Calculated properties

4H-silicon carbide, pair made of B substituting for Si and a C-on-Si antisite, 4H polytype, charge +1, C1 symmetry, atom: the defect's C, with 4 C as neighbours / DFT-r2SCAN (remark: the structure may be metastable in r2SCAN; the structure changed as it relaxed; further local modes may be missing) / on-site IFC along the stiffest principal axis (rest of the lattice fixed): 31.7 eV/Å² / middle eigenvalue of the on-site force-constant matrix with all other atoms held fixed: 22.8 eV/Å² / on-site force constant along the softest direction (all other atoms fixed): 9.59 eV/Å²
BaZrO$_3$ (perovskite), epitaxial (111) film, -2% in-plane biaxial strain, P$\bar{1}$ symmetry / DFT (LDA) (remark: not checked against measurements) / calculated band gap: 3.26 eV